First-principles data

* AsBiSeTe2 (space group P2/m, No. 10): TASK electron effective mass 0.14 electron masses
* Al3PAsSb (space group C222): r2SCAN+rVV10 electron effective mass 0.31 electron masses
* Ba2MgF6 (space group P-3m1): r2SCAN meta-GGA electron effective mass 0.86 electron masses
* K2PtS2 (space group Cmc2_1, No. 36): DFT-LDA electron effective mass 0.70 electron masses
* Al2AsBP2 (space group I-4m2, No. 119): DFT-LDA electron effective mass 0.32 electron masses
* AsCa2ClS2Sr2 (space group Imm2, No. 44): WC (remark: doubtful) electron effective mass 0.39 electron masses
* AlBi2O6Sc (space group Cm, No. 8): r2SCAN meta-GGA electron effective mass 0.85 electron masses
* SSb4SeTe4 (space group Pm, No. 6): LAK electron effective mass 0.13 electron masses
* Se4SnZn2 (space group I-4, No. 82): OFR2 electron effective mass 0.13 electron masses
* AlIn2N5Sc2 (space group R-3m, No. 166): DFT-LDA electron effective mass 0.42 electron masses
* KN2P (space group Fd-3m, No. 227): GGA-PBEsol electron effective mass 0.48 electron masses
* CuLaS3Sn (space group P2_1/m, No. 11): GGA-PBEsol electron effective mass 1.16 electron masses
* Sn2As2STe4 (space group P-3m1): r2SCAN+rVV10 electron effective mass 0.13 electron masses
* Pb2SeSn2Te3 (space group Cm, No. 8): EV93 electron effective mass 0.16 electron masses
* BrMgPSe2 (space group C2/m, No. 12): mTASK (remark: doubtful) electron effective mass 0.39 electron masses
* Al5As4Sb (space group I-4m2): AM05 electron effective mass 0.35 electron masses
* Sr2SnTe3Se (space group Ama2): GGA-PBEsol electron effective mass 0.36 electron masses
* Zn3Si2GeP6 (space group C2): GGA-PBEsol electron effective mass 0.20 electron masses
* Al3As4GaIn2Sb2 (space group Cm, No. 8): HSE06 hybrid DFT electron effective mass 0.08 electron masses
* CdSSeTe2Zn3 (space group Pm, No. 6): GGA-PBEsol electron effective mass 0.09 electron masses
* CuK4O2RbTe (space group P4/mmm, No. 123): GGA-PBEsol electron effective mass 0.60 electron masses
* Mg4Se5Sn (space group Immm, No. 71): GGA-PBEsol electron effective mass 0.30 electron masses
* Ga2GeSe (space group I-42d, No. 122): TASK electron effective mass 0.08 electron masses
* AlCaGaS4 (space group Cmcm, No. 63): r2SCAN+rVV10 electron effective mass 0.48 electron masses